HfVO4(010) slab in Cmmm, 6.7 Å thick; GGA-PBE; density of states within about 0.2 eV of the Fermi energy 0.299 states/eV per atom; largest on-site spin moment 1.070 μB
LiPd2Sn in Fm-3m, (110) surface, 6.6 Å film; r²SCAN; density of states within about 0.2 eV of the Fermi energy 0.412 states/eV per atom
bcc Fe in Im-3m, (110) surface, 7.9 Å film; r²SCAN; density of states within about 0.2 eV of the Fermi energy 0.876 states/eV per atom; spin polarization near the Fermi level -69.72 %; largest on-site spin moment 2.812 μB
TaTiSi2, film, in (100) orientation,, approximately 7 Å thick, indexed in the ordered unit cell, with Nb on the outermost Ti sites; SCAN; density of states within about 0.2 eV of the Fermi energy 0.677 states/eV per atom
PbSiGe2(11-20) slab in R3m, 10.4 Å thick; PBEsol+D3(BJ); density of states within about 0.2 eV of the Fermi energy 0.314 states/eV per atom
FeIrAl2(110) slab in Fm-3m, 8.3 Å thick; GGA-PBEsol; density of states within about 0.2 eV of the Fermi energy 0.914 states/eV per atom; spin polarization near the Fermi level -44.79 %; largest on-site spin moment 2.149 μB
ordered WGe0.5Si1.5 in Amm2; GGA-PBE (remark: doubtful); density of states within about 0.2 eV of the Fermi energy 0.109 states/eV per atom
Al, (11-20) film, about 10 Å thick, with Sc for the outermost Al; GGA-PBE; density of states within about 0.2 eV of the Fermi energy 0.938 states/eV per atom